{"compound": "pristine RuAl (110) facet", "system": "surface Ru atom (bonded to H, 6 Al and 4 Ru, and to Si of the adsorbate; 0.1 Å above the adsorbate-free surface's top heavy atom; one of 2 alike) beside reacted SiH3 (split into SiH (on Ru) and 2 × H (on Ru)), coverage 1.00 per nm²", "method": "RPBE ΔSCF on r2SCAN+rVV10 geometries", "remark": "its lab check passed, but had no case like this; its calibration, in a metal, may not carry over; other products may be lower", "EB(Ru 3d5/2) (EF = 0, calibrated to one experimental line) [eV]": 279.08}
{"compound": "bare Ru(0001)", "system": "surface Ru atom (bonded to 9 Ru, and to S of the adsorbate; level with the adsorbate-free surface's top heavy atom; one of 3 alike) beside reacted COS (split into CO (on Ru) and S (on Ru)), coverage 0.99 per nm²", "method": "PBEsol ΔSCF on r2SCAN+rVV10 geometries", "remark": "its lab check passed, but had no case like this; other products may be lower", "EB(Ru 3d5/2) (EF = 0, calibrated to one experimental line) [eV]": 279.76, "ΔEB(Ru 3d5/2) relative to the substrate line [eV]": -0.24}
{"compound": "hydroxylated monoclinic HfO2(-111), with 2.3 terminal OH and 2.3 bridging OH per nm²", "system": "Ru atom (in C8H8O2Ru; bonded to 6 C, and to O of the surface) of the adsorbed product of the step Ru(chd)(CO)3 → Ru(chd)(CO)2* + CO (chd = 1,3-cyclohexadiene), coverage 0.76 per nm²", "method": "HSE06 ΔSCF on r2SCAN+rVV10 geometries", "remark": "its lab check passed, but had no case like this; its calibration, in a metal, may not carry over; the product may have lower forms; less sure for a transition metal in a compound", "binding energy Eb of the ruthenium 3d5/2 level with respect to the vacuum level of the surface without adsorbates (calibrated to one measured line) [eV]": 286.21}
{"compound": "bare (001) surface of C54-TiSi2", "system": "Ru atom (bonded to 6 C, and to 2 Si and 2 Ti of the surface) of intact adsorbed RuCp2, coverage 0.64 per nm²", "method": "r2SCAN ΔSCF on r2SCAN+rVV10 geometries", "remark": "its lab check passed, but had no case like this; the thin slab distorts; the surface is metastable, as it has a lower form; partly dissociated, with a bond stretched by over 18%; its calibration, in a metal, may not carry over; less sure for a transition metal in a compound", "EB(Ru 3d5/2) (EF = 0, calibrated to one experimental line) [eV]": 280.13}